LAK on r2SCAN geometries gives an In atom (neighbours O at 2.09, 2.11, 2.14, 2.20, 2.23 and 2.37 Å; nearest metal In at 3.02 Å; 4.89 Å from the defect) at an O vacancy (charge +1; the missing O was bonded to 1 Ga and 2 Zn; nearest metals Zn at 1.8 Å, Zn at 2.6 Å, Ga at 3.5 Å, Zn at 3.6 Å and Zn at 3.6 Å) in glassy InGaZnO4 (remark: a learned potential made the glass; it may ionize in a larger cell; this form is never the stable one in HSE06) a l = 0 component of the spin population in the atom's PAW augmentation sphere of 0.001 electrons, a p component of the local spin magnetization in the PAW sphere of 0.001 electrons and an atomic d spin population ρd within the PAW radius of 0.000 electrons.